Task: estimate the transition-state theory on HSE06-D3(BJ)//r²SCAN+rVV10 result for the reaction O-H* + Hf(OiPr)4 → O-Hf(OiPr)3* + iPrOH (Hf(OiPr)4 = tetraisopropoxohafnium) at a full inhibitor layer of acetic acid (bound by AcOH + OH* → C2H3O2* + H2O; 3.4 per nm²), less one molecule per cell, on amorphous SiO2 with 4.1 OH per nm² (1.45 nm² cell, gas at 10 Pa) (remark: not checked against measurements; one patch of a glass that a learned potential made; the separated products may be too high; the slab has a lower form; with estimated vibrations).
Answer: Arrhenius activation energy for desorption of the gaseous product at 250 °C 0.72 eV and base-10 logarithm of the product desorption rate constant in s⁻¹ at 250 °C 10.7